{"compound": "Cs2NbSbO6", "space_group": "C2/m, no. 12", "method": "r2SCAN meta-GGA", "crystal density [g/cm³]": 5.38, "energy relative to the most stable decomposition products [meV/atom]": 0, "atomisation energy per atom [eV atom⁻¹]": 4.96}
{"compound": "Na3Ni4Se8", "space_group": "R-3m, no. 166", "method": "r²SCAN+rVV10", "V/N [Å³ per atom]": 20.2}
{"compound": "LuCoAl", "space_group": "P3m1, no. 156", "method": "r2SCAN meta-GGA", "crystal density [g/cm³]": 8.64, "atomisation energy per atom [eV atom⁻¹]": 4.57, "DOS at E_F [per eV per atom]": 0.62}
{"compound": "MnNiAs", "space_group": "R3m, no. 160", "method": "r2SCAN meta-GGA", "site magnetic moment (max.) [μB]": 3.88, "μ_0M [T]": 1.10, "abs(P(E_F)) [%]": 61, "energy of the lowest non-ferromagnetic order relative to the ferromagnetic state [meV per magnetic atom]": 31}
{"compound": "RuSbAs", "space_group": "Pmn21, no. 31", "method": "r2SCAN meta-GGA", "V/N [Å³ per atom]": 19.1}
{"compound": "Tl3OBr", "space_group": "P63/mmc, no. 194", "method": "r²SCAN+rVV10", "total magnetic moment per atom [Bohr magnetons per atom]": 0.00}
{"compound": "CrPO4", "space_group": "Imma", "method": "r²SCAN+U+rVV10", "crystal density [g/cm³]": 3.46, "energy relative to the most stable decomposition products [meV/atom]": 11}
{"compound": "Cd3Hf2O7", "space_group": "Cmc21, no. 36", "method": "HSE06 hybrid DFT", "computed E_g^dir [eV]": 3.47, "computed SOC-corrected band gap [eV]": 3.47, "crystal density [g/cm³]": 8.62, "energy relative to the most stable decomposition products [meV/atom]": 18}
{"compound": "YCCl", "space_group": "P21/c, no. 14", "method": "r²SCAN+rVV10", "total magnetic moment per atom [Bohr magnetons per atom]": 0.00}
{"compound": "TlNiCl3", "space_group": "Pm-3m, no. 221", "method": "r²SCAN+U+rVV10", "energy of the lowest non-ferromagnetic order relative to the ferromagnetic state [meV per magnetic atom]": -138.7}
{"compound": "Ba6YCu3", "space_group": "P-3m1, no. 164", "method": "r2SCAN meta-GGA", "computed E_g [eV]": 0.00}
{"compound": "RbSb2O5F", "space_group": "I41md, no. 109", "method": "r²SCAN+rVV10", "heat of formation [eV atom⁻¹]": -1.89}
{"compound": "Mn2Be2Al", "space_group": "I4/mmm, no. 139", "method": "r2SCAN meta-GGA", "site magnetic moment (max.) [μB]": 3.35, "μ_0M [T]": 0.00, "abs(P(E_F)) [%]": 0.0, "energy of the lowest non-ferromagnetic order relative to the ferromagnetic state [meV per magnetic atom]": -141}
{"compound": "GdAgCuI5", "space_group": "C2", "method": "r2SCAN meta-GGA", "site magnetic moment (max.) [μB]": 7.00, "μ_0M [T]": 0.27, "energy of the lowest non-ferromagnetic order relative to the ferromagnetic state [meV per magnetic atom]": 0.0}
{"compound": "RbAlSe2", "space_group": "C2/c, no. 15", "method": "r²SCAN+rVV10", "total magnetic moment per atom [Bohr magnetons per atom]": 0.00}
{"compound": "CuFeF6", "space_group": "R32, no. 155", "method": "DFT (PBE)", "crystal density [g/cm³]": 3.63, "energy relative to the most stable decomposition products [meV/atom]": -15, "atomisation energy per atom [eV atom⁻¹]": 3.72}
{"compound": "AuCdGa", "space_group": "P-62m, no. 189", "method": "r2SCAN meta-GGA", "bulk modulus B_0 [GPa]": 81}
{"compound": "Na2LiAlF6", "space_group": "Fm-3m, no. 225", "method": "r2SCAN meta-GGA", "total magnetic moment per atom [Bohr magnetons per atom]": 0.00}
{"compound": "Na2In3", "space_group": "P4132, no. 213", "method": "r2SCAN meta-GGA", "total magnetic moment per atom [Bohr magnetons per atom]": 0.00}
{"compound": "CsAg2ZrF8", "space_group": "P-1, no. 2", "method": "r2SCAN meta-GGA", "V/N [Å³ per atom]": 16.9}
{"compound": "Na2Si3TeO10", "space_group": "P-1", "method": "r2SCAN meta-GGA", "heat of formation [eV atom⁻¹]": -2.35}
{"compound": "Na2Cu8Se5", "space_group": "I4/mmm", "method": "HSE06 hybrid DFT", "heat of formation [eV atom⁻¹]": -0.43}
{"compound": "BiV2O6", "space_group": "C2/m, no. 12", "method": "r2SCAN meta-GGA", "V/N [Å³ per atom]": 12.0}
{"compound": "LaPtGe", "space_group": "P63/mmc", "method": "DFT (PBE)", "total magnetic moment per atom [Bohr magnetons per atom]": 0.00}
{"compound": "CdHfO3", "space_group": "Pnma", "method": "HSE06 hybrid DFT", "heat of formation [eV atom⁻¹]": -2.58}
{"compound": "hexagonal Ge2Sb2Te5", "space_group": "P-3m1, no. 164", "measured": "density = 6.441 g/cm³ (trigonal, X-ray density)", "method": "r²SCAN+rVV10", "crystal density [g/cm³]": 6.34, "atomisation energy per atom [eV atom⁻¹]": 3.00}
{"compound": "Na3Ru2O6", "space_group": "Cm", "method": "r2SCAN meta-GGA", "heat of formation [eV atom⁻¹]": -1.44}
{"compound": "BaMnSi2O6", "space_group": "Pmn21, no. 31", "method": "r²SCAN+U", "crystal density [g/cm³]": 3.75}
{"compound": "PaCu", "space_group": "Pm-3m, no. 221", "method": "r2SCAN meta-GGA", "total magnetic moment per atom [Bohr magnetons per atom]": 0.00}
{"compound": "YAlB4", "space_group": "Cmmm, no. 65", "method": "the RPA on formation and cohesion (on PBEsol's orbitals)", "RPA energy of formation ΔE_f [eV atom⁻¹]": -0.55, "RPA atomization energy per atom [eV atom⁻¹]": 5.41}
{"compound": "β-Ag2MoO4", "method": "DFT (PBE)", "total magnetic moment per atom [Bohr magnetons per atom]": 0.00}
{"compound": "Fe2GeO4", "space_group": "Fd-3m, no. 227", "method": "DFT (PBE)", "heat of formation [eV atom⁻¹]": -1.23}